Calculated properties

Calculations on CoPtSi₄ (space group R-3m) with r2SCAN meta-GGA yield an electric field gradient (EFG) V_zz at platinum nuclei of 7.90 ×10²¹ V/m² and an electric field gradient asymmetry η at the platinum nucleus of 0.00. With HSE06 with spin–orbit coupling, we obtain for tetragonal LaBiOS₂ an undoped a-axis Seebeck coefficient at 300 K of -272 μV K⁻¹. Calculations on HfTa₄Fe₅ (space group P4/mmm) with r2SCAN with spin–orbit coupling yield an anisotropy constant K of 2.08 MJ/m³, a magneto-crystalline anisotropy energy E_MCA of 0.38 meV per magnetic atom, a magnetic anisotropy field H_K of 16 T, a κ (magnetic hardness) of 4.87 and an upper bound on (BH)_max of 22 kJ/m³. Calculations on WMo₂Br₁₂ (space group P-31m) with r2SCAN with spin–orbit coupling yield an anisotropy constant K of 0.022 MJ/m³ and a magneto-crystalline anisotropy energy E_MCA of 0.030 meV per magnetic atom. With r2SCAN meta-GGA, we obtain for the 197Au Mössbauer spectrum of Au2ZnSb (space group C2/m) a QS(Au) of 0.78 mm/s, an electric field gradient (EFG) V_zz at gold nuclei of 6.54 ×10²¹ V/m² and an electric field gradient asymmetry η at the gold nucleus of 0.90. With r2SCAN+rVV10, we obtain for NaAuTe (space group P6₃/mmc) an electric field gradient (EFG) V_zz at gold nuclei of 32.9 ×10²¹ V/m² and an electric field gradient asymmetry η at the gold nucleus of 0.00. With GW (G0W0@HSE06), we obtain for AuGeAs (space group C2) a calculated band gap with SOC of 0.46 eV. With r2SCAN with HSE06 band edges, we obtain for antisite Mg on the Sn sublattice (Mg_Sn) in MgSn₂O₅ (space group Cmcm) (remark: further charges may be stable) a zero-phonon line for hole capture in charge state -1 of 1.84 eV.